Calculated properties

revPBE+D3(BJ) run on Si₂GeN₄ (P2₁/m) finished: excess enthalpy over a mechanical mixture of P63/m Si₃N₄ and P63/m Ge₃N₄ = 8.934 meV atom⁻¹
SevenNet-l3i5 (machine-learned potential) run on ordered Si₀.₅Ge₂.₅N₄ (Pm) finished: excess enthalpy over a mechanical mixture of P63/m Si₃N₄ and P63/m Ge₃N₄ = 13.87 meV atom⁻¹
DFT-LDA run on ordered Si₁.₅Ge₁.₅N₄ (Pm) (remark: doubtful: it includes the strain energy of another functional's geometry) finished: excess enthalpy over a mechanical mixture of P63/m Si₃N₄ and P63/m Ge₃N₄ = 15.47 meV atom⁻¹